Calculated properties

[DFT (r2SCAN)] diamond cubic Si in Fd-3m: energy separation ΔE to the next valence band = 0.00 eV
[r2SCAN+rVV10] RbFr₂AsI₆ in #225: energy separation ΔE to the next valence band = 0.00 eV
[DFT (r2SCAN)] ordered Sr₂NBr₀.₅Cl₀.₅ in #10: energy separation ΔE to the next valence band = 0.00 eV
[r2SCAN+rVV10] C₁₆H₁₉N₂Sb in #2: energy separation ΔE to the next valence band = 0.00 eV
[DFT (r2SCAN)] TaCu₃S₄ in #31: energy separation ΔE to the next valence band = 0.44 eV
[r2SCAN+rVV10] Rb3PmHo2Se6 in C2/m: energy separation ΔE to the next valence band = 0.00 eV
[r2SCAN+rVV10] ZnBa₂Sb₂ in #36: energy separation ΔE to the next valence band = 0.13 eV
[r2SCAN+rVV10] RbZrS2F in P21/m: energy separation ΔE to the next valence band = 0.02 eV
[DFT (r2SCAN)] B₄CO₄ in #82: energy separation ΔE to the next valence band = 0.37 eV
[DFT (r2SCAN)] LuRaSi₄N₇ in #186: energy separation ΔE to the next valence band = 0.28 eV
[r2SCAN+rVV10] C₂H₄N₆O₂ in #15: energy separation ΔE to the next valence band = 0.00 eV
[DFT (r2SCAN)] In2Mo2O7(SeO3)2·H2O in C2/c: energy separation ΔE to the next valence band = 0.00 eV
[r2SCAN+rVV10] ZrMgBa₂S₅ in #36: energy separation ΔE to the next valence band = 0.04 eV
[r2SCAN+rVV10] ThTl₂I₄Br₂ in #12: energy separation ΔE to the next valence band = 0.07 eV
[r2SCAN+rVV10] K₄OIBr in #107: energy separation ΔE to the next valence band = 0.00 eV
[r2SCAN+rVV10] B3N3H3Br3 in Pnma: energy separation ΔE to the next valence band = 0.00 eV
[r2SCAN+rVV10] C15H10F2O in P-1: energy separation ΔE to the next valence band = 0.34 eV
[DFT (r2SCAN)] Cd₃SrCs₄F₁₂ in #229: energy separation ΔE to the next valence band = 0.38 eV
[r2SCAN+rVV10] CeRbCl₅ in #15: energy separation ΔE to the next valence band = 0.00 eV
[r2SCAN+rVV10] YOAt in #129: energy separation ΔE to the next valence band = 0.00 eV
[DFT (r2SCAN)] CuSr₂F₇ in #15: energy separation ΔE to the next valence band = 0.00 eV
[DFT (r2SCAN)] K3TeO4F in P-43m: energy separation ΔE to the next valence band = 0.00 eV
[DFT (r2SCAN)] Sr3TiO5 in I4/mcm: energy separation ΔE to the next valence band = 0.00 eV
[DFT (r2SCAN)] PbBiO2I in I4mm: energy separation ΔE to the next valence band = 0.01 eV